formula  symmetry  case  theory  net spin moment [μB per atom]
CsCoCl3  P6_3/mmc  -  PBEsol  0.60
CoRhNiAg  Cmm2  on the lattice of RuRhNiAg  HSE06  0.92
Co4CuAg  P4/mmm  -  mBEEF  1.21
MnNi7  R-3m  in the MnPd7 lattice  r2SCAN  0.62
Ba2VO3H  Immm  at 12 GPa  TM  0.00
Ba2Cr4As4N  Pmmm  ↑↓↑↓ spin stacking of (100) planes  r2SCAN  0.08
MgLa2Co2  Cmmm  -1.2% uniaxial strain along [001]  BEEF-vdW  0.28
FePd6Co  P4/mmm  -  OFR2  0.91
Co5Ni2Si2Ge2  P3m1  -  revTPSS  0.26
FeCoPd4Ni10  C2/m  -0.5% [010] uniaxial strain  BEEF-vdW  0.73
ZrV2O6  Cm  spins up-up-down  PBEsol  0.08
Fe3Pd2Pt4Ni3  P2/m  -  EV93  1.19